First-principles data

crystal	space group	system	functional	result
titanium diselenide	-	sheet, -2% biaxial strain in its plane	PET-OMAD-S (machine-learned potential)	energy relative to the unstrained cell 6.028 meV/atom; mean in-plane stress, positive in tension -1.458 N/m
Ti<sub>4</sub>ZnSnN<sub>2</sub>	P-6m2	+0.5% biaxial strain in the (0001) plane	PET-OMAD-S (machine-learned potential)	energy relative to the unstrained cell 0.573 meV/atom; mean in-plane stress, positive in tension 1.348 GPa